First-principles data

| Formula | Symmetry | System | Method | Remark | top zone-centre optical mode [cm-1] |
|---|---|---|---|---|---|
| Si5GeSn4 | I-4m2 | at 8 GPa | PET-OMat-S (machine-learned potential) | without LO-TO splitting | 393 |
| B2 MnPd | - | shear strain of +5.4% between the [110] and [001] directions | DFT-r2SCAN | not the ground state; without LO-TO splitting | 228 |
| cubic Ba₂RuInO₆ | Fm3̄m | +0.5% isotropic strain within the (111) plane | DFT-PBEsol | not the ground state; without LO-TO splitting | 753 |
| tetragonal Cs₂WO₄ | I4̄2m | - | HSE12 | without LO-TO splitting | 967 |
| B2PBi | R3m | - | DFT-PBEsol | without LO-TO splitting | 758 |
| NaTlInNbTe4 | I222 | - | DFT-PBEsol | without LO-TO splitting | 259 |
| monoclinic La₂Rh₂Ag | P2/m | -1.2% isotropic strain within the (001) plane | DFT-r2SCAN | without LO-TO splitting | 158 |
| tetragonal K₂SrSnS₄ | I4̄2m | -3% isotropic strain within the (001) plane | DFT-r2SCAN | without LO-TO splitting | 335 |
| tetragonal Hf₂ZrRh | P4/mmm | +1.6% uniaxial deformation along [110], cell otherwise fixed | SG4 | without LO-TO splitting | 184 |
| hexagonal HfPt₂Ga | P6₃/mmc | under biaxial strain of +1.5% in the (112̄0) plane, other dimensions fixed | PET-OMAD-S (machine-learned potential) | without LO-TO splitting | 206 |
| BaPb3Te4 | Cmmm | - | PET-OMAD-S (machine-learned potential) | without LO-TO splitting | 112 |
| hexagonal InBiO₂ | P6₃/mmc | - | DFT-HSE06 | without LO-TO splitting | 544 |
| hexagonal MoN₂ | P6̄m2 | -1% isotropic strain within the (0001) plane | DFT-PBEsol | without LO-TO splitting | 1106 |
| tetragonal In₂Al₂P₃As | P4̄m2 | uniaxial [110] strain of -1.5% | PET-MAD-S 1.6 (machine-learned potential) | without LO-TO splitting | 424 |
| rhombohedral In₅Al₂P₄As₃ | R3m | - | DFT-PBEsol | without LO-TO splitting | 429 |
| Ga2NSb | Pmc21 | +1.2% uniaxial strain along [100] | DFT-PBEsol | without LO-TO splitting | 561 |
| trigonal BaMg₅P₄ | P3̄m1 | - | optB88-vdW | without LO-TO splitting | 347 |
| BaGaAlSe4 | P4/nbm | -1.5% biaxial strain in the (001) plane | DFT-r2SCAN | without LO-TO splitting | 397 |
| trigonal Rb₂LiRhBr₆ | P3̄m1 | uniaxial [112̄0] strain of +1% | DFT-r2SCAN | without LO-TO splitting | 288 |
| monoclinic Y₂AlInO₆ | P2₁/c | - | DFT-r2SCAN | without LO-TO splitting | 667 |
| TaNi3 | Pmmn | - | DFT-r2SCAN | without LO-TO splitting | 269 |
| orthorhombic YNiB₂ | Amm2 | at p = 6 GPa | DFT-r2SCAN | without LO-TO splitting | 1053 |
| GaAlB2Sb4 | Pmm2 | - | PET-OMat-S (machine-learned potential) | without LO-TO splitting | 499 |
| tetragonal K₂AgOBr | P4/mmm | - | GAM | without LO-TO splitting | 500 |